Simulation summary

HSE06 gives a regular As-As bond with added 2 F near the interface of Al2O3 on As-terminated In0.5Ga0.5As(001) (in the In0.5Ga0.5As layer, 1.2 Å from its lower arsenic-terminated (001) boundary with Al2O3 (interface 2)) (remark: one site in one model; the passivant doesn't stay bonded at the defect; this method missed its lab check) an a_iso (75As, atom with the most spin, q = -1) of 47.9 MHz.